Computed values

NbTi₂Zr₂N₅ in C2/m, #12, under biaxial strain of -1% in the (001) plane; PET-MAD-S 1.6 (machine-learned potential); cell volume per atom: 10.7 Å3/atom
SnSi₃C₂Ge₂ in Cm, #8; PET-OMat-S (machine-learned potential); lowest zone-center optical phonon frequency (negative if imaginary): 93.86 cm^-1
CsCl-type RuTi, at a pressure of 10 GPa; PBEsol; N(E) within ~0.2 eV of EF: 0.253 states/eV per atom; average Fermi velocity: 7.671 10⁵ m/s; m.p.: 2847 K [lab value: RuTi (CsCl, Pm-3m) at ambient pressure: melting point = 2130 °C (congruent)]
PbMg₂Ca in P4/mmm, #123; WC; N(E) within ~0.2 eV of EF: 0.545 states/eV per atom; average Fermi velocity: 6.622 10⁵ m/s